crystal, system, functional, remark, switching barrier [meV per 8-atom cell]
ML NbOBr₂ (structure type: NbOI₂), "at +4% strain along the halogen-bridged axis with the other axis held, uniform polarization reversal at fixed lattice", r2SCAN+rVV10, not checked against measurements, 13.82